DFT results

Mo-Pt compound MoPt4 (I4/m, no. 87) by MEAM (force field) → atomic volume 14.9 Å3/atom